Formula, System, Method, Remark, log_10 K (25 °C)
aqueous equilibrium [Zr(OH)4(H2O)2] + H2NSO3⁻ + H⁺ ⇌ [Zr(H2NSO3)(OH)3(H2O)3], "ligand, in any protonation state: sulfamate", LC-ωPBE-D3(BJ)/SMD//B3LYP-D4 with no outer waters and a literature proton hydration energy, "not checked against measurements, and ωB97M-V/SMD's mean absolute error on binding constants is 8.1 log units", 2.8